Simulation summary

Zn(Al$_{0.625}$Ga$_{0.375}$)$_2$O$_4$ (space group Fd$\bar{3}$m, cubic), disordered solid solution; r2SCAN; heat of formation: -2.56 eV/atom
SrCu$_2$GeSi (space group I4mm, tetragonal), (101) face, half a plane of Sr termination above Cu and Ge; r2SCAN; E$_{vac}$ − E$_F$: 2.41 eV
CuMg2InS4 (space group I-42m), (001) surface, ending in half a plane of CuIn over 2 S, from the bulk band edges; r2SCAN; electron affinity χ: 3.26 eV
CaLa$_2$TiO$_6$ (space group P2$_1$/c, monoclinic), (010) face, O termination above O and LaO; r2SCAN; filled surface-state position with respect to the VB maximum: 0.37 eV; mean tensile surface stress (τ$_{11}$ + τ$_{22}$)/2: 0.8 N/m
PtI$_3$ (space group C2/c, monoclinic); r2SCAN+rVV10 with HSE06 band edges; n-type doping limit below the CBM: -0.36 eV
Nb$_2$Se$_9$ (space group P$\bar{1}$, triclinic), substitutional P impurity at the Se site, site 2i at 0.08 0.84 0.17; r2SCAN+rVV10 with HSE06 band edges; (+/0) charge transition level above the VBM: 0.15 eV; (+/0) charge transition level below the CBM: 1.33 eV; (0/−) charge transition level above the VBM: 0.83 eV; (0/−) charge transition level below the CBM: 0.65 eV
Na$_4$HgP$_2$ (space group R$\bar{3}$m, rhombohedral), substitutional Mg impurity at the Na site, site 6c at 0 0 0.21, in the growth that favours it most; r2SCAN+rVV10 with HSE06 band edges (remark: further charges may be stable); ΔE$_f$(q = +1) with the Fermi energy at the VBM: 0.12 eV
δ-Sb$_2$Te, dilute limit of Sc doping; r2SCAN+rVV10 (remark: it replaces Sb; with a chemical potential of 0.0 eV for the replaced atom); solution energy relative to the elemental solute: -3.06 eV
KCdGeAs2 (space group P-1), (010) surface, ending in Cd over 2 As, from the bulk band edges; r2SCAN+rVV10; ionization energy: 3.93 eV
Ca4AsPO (space group I4mm), Ca vacancy, site 4b at 0 0.5 0.17; HSE06; (−/2−) charge transition level above the VBM: 0.06 eV; (−/2−) charge transition level below the CBM: 1.97 eV
CaAu$_4$Al$_8$Si (space group P4mm, tetragonal), (001) face, half a plane of Ca termination above Si and, on the other side, half a plane of Ca termination above Au; r2SCAN; averaged surface energy E$_{surf}$: 1.16 J/m2; mean tensile surface stress averaged over in-plane directions: 0.0 N/m
TiCu2 (space group Cmcm), neutral Cu vacancy, Cu-rich; r2SCAN; energy of formation with atoms fixed at their unrelaxed positions: 1.54 eV; ΔM$_{tot}$: 0.1 μ_B
zincblende InP, diffusion of interstitial Ca, charge state +2; CCSD(T) embedded in RPA+ (remark: The region's orbitals weren't clearly set apart from the rest in both structures, so the two regions may not be alike); migration barrier in all three dimensions: 1.35 eV
Y4InS2 (space group Cmcm), (100) surface, ending in Y4InS2 over Y4InS2; r2SCAN+rVV10; mean tensile surface stress (τ$_{11}$ + τ$_{22}$)/2: 0.8 N/m
La$_6$SiSe$_3$S$_2$ (space group C2/m, monoclinic), (11$\bar{2}$) face, La$_6$SiSe$_3$S$_2$ termination above La$_6$SiSe$_3$S$_2$; r2SCAN+rVV10; E$_{vac}$ − E$_F$: 2.50 eV
Sr$_2$CaP$_2$ (space group Ibam, orthorhombic), missing Ca atom, in the growth that favours it most; r2SCAN+rVV10 with HSE06 band edges (remark: further charges may be stable); ΔE$_f$(q = +4) with the Fermi energy at the VBM: 1.20 eV; ΔE$_f$(q = +3) with the Fermi energy at the VBM: 1.21 eV; ΔE$_f$(q = +2) with the Fermi energy at the VBM: 1.33 eV; ΔE$_f$(q = +1) with the Fermi energy at the VBM: 1.91 eV; ΔE$_f$(q = 0) with the Fermi energy at the VBM: 2.08 eV; ΔE$_f$(q = -2) with the Fermi energy at the VBM: 3.23 eV
PbFCl-type LaSF, (001) face, S termination above La; r2SCAN; mean tensile surface stress (τ$_{11}$ + τ$_{22}$)/2: 2.6 N/m
Hf$_5$N$_2$ (space group C2/c, monoclinic), (331) face, half a plane of Hf$_5$N$_2$ termination above Hf$_5$N$_2$; r2SCAN; mean tensile surface stress (τ$_{11}$ + τ$_{22}$)/2: 2.0 N/m
SrGa2Te4 (space group Cccm), (010) surface, ending in half a plane of Sr over Te, from the bulk band edges; HSE06; ionization energy: 4.26 eV
CaAlTaO$_5$ (space group C2/c, monoclinic), antisite Ta on the Al sublattice; DD-RSH-CAM (remark: further charges may be stable); (2+/0) charge transition level above the VBM: 5.62 eV; (2+/0) charge transition level below the CBM: 1.65 eV
skutterudite Ge$_3$Ir$_2$S$_3$, missing Ir atom, site 18f at 0.0 0.5 0.75; r2SCAN with HSE06 band edges (remark: further charges may be stable); (0/−) charge transition level above the VBM: 0.27 eV; (0/−) charge transition level below the CBM: 1.33 eV; (−/2−) charge transition level above the VBM: 0.85 eV; (−/2−) charge transition level below the CBM: 0.74 eV; (2−/3−) charge transition level above the VBM: 0.94 eV; (2−/3−) charge transition level below the CBM: 0.65 eV
Pb$_2$B$_2$O$_5$ (space group P1, triclinic), substitutional Bi impurity at the Pb site, site 1a at 0.75 0.49 0.17; r2SCAN with HSE06 band edges (remark: further charges may be stable); N$_{unpaired}$ (q = +1): 0.00; N$_{unpaired}$ (q = 0): 1; N$_{unpaired}$ (q = -1): 0.00
CdSc$_2$Se$_4$ (space group Fd$\bar{3}$m, cubic), missing Cd atom, in the growth that favours it most; r2SCAN+rVV10 with HSE06 band edges (remark: further charges may be stable); ΔE$_f$(q = +2) with the Fermi energy at the VBM: 1.49 eV; ΔE$_f$(q = +1) with the Fermi energy at the VBM: 2.54 eV; ΔE$_f$(q = -2) with the Fermi energy at the VBM: 2.39 eV
MgCd2Se3 (space group Imm2), (132) surface, ending in MgCd2Se3 over MgCd2Se3, from the bulk band edges; HSE06; ionization energy: 6.48 eV
RbO$_3$ (space group P2$_1$/c, monoclinic), (010) face, O termination above O and Rb$_2$O$_2$, from the bulk band edges; HSE06; ionization energy: 6.35 eV
Ba$_4$Ir$_2$O$_9$ (space group P$\bar{3}$m1, trigonal), (0001) face, half a plane of Ba termination above BaO$_3$; r2SCAN; Δz of surface Ba (positive away from the slab center): -0.20 Å
stannite Cu$_2$CdGeSe$_4$ (space group I$\bar{4}$2m, tetragonal); r2SCAN; cell volume per atom: 23.1 Å^3/atom
Mo3Se4S2 (space group P3m1), (0001) surface, ending in S over Mo, S and Se, from the bulk band edges; HSE06; ionization energy: 5.61 eV
4H-SiC (space group P6$_3$mc, hexagonal), substitutional Be impurity at the C site, site 2a at 0 0 0.19; HSE06 (remark: further charges may be stable); (0/−) charge transition level above the VBM: 1.70 eV; (0/−) charge transition level below the CBM: 1.44 eV; (−/2−) charge transition level above the VBM: 2.25 eV; (−/2−) charge transition level below the CBM: 0.89 eV [lab value: SiC (6H, P63mc): defect level above the valence band = 320 meV (for Be, acceptor); SiC (phase not stated): defect level above the valence band = 0.6 eV (for Be, acceptor, simplified-model analysis, Hall measurements), defect level above the valence band = 0.42 eV (for Be, Hall mobility, acceptor, one of two levels of double acceptor, simplified analysis, Hall measurements), defect level above the valence band = 0.6 eV (for Be, Hall mobility, acceptor, one of two levels of double acceptor, simplified analysis, Hall measurements)]
Sr3GaN3 (space group P63/m), Ga vacancy, in the growth that favours it most; r2SCAN with HSE06 band edges (remark: further charges may be stable); ΔE$_f$(q = +3) with the Fermi energy at the VBM: -1.16 eV; ΔE$_f$(q = +2) with the Fermi energy at the VBM: -0.25 eV
Ag$_{0.625}$Cu$_{0.375}$InSe$_2$ (space group I$\bar{4}$2d, tetragonal), disordered solid solution; HSE06; calculated band gap: 0.85 eV
Ta$_{14}$AuS$_2$ (space group R$\bar{3}$, rhombohedral), (Au_Ta + Ta_Au) defect complex, charge: 0; r2SCAN; ΔE for site exchange of a nearby atom pair: 0.23 eV